With PBEsol on HSE06 geometries, we obtain for a copper-on-zirconium substitution (Cu_Zr) in baddeleyite (zirconia) (charge +1, spin 1, about C1 symmetry, nucleus: Zr with 7 O at 2.07 to 2.19 Å, 4.46 Å from the atom with the most spin) (remark: not checked against measurements; a lower, rearranged state exists) an e²qQ/h (⁹¹Zr) of -42.3 MHz.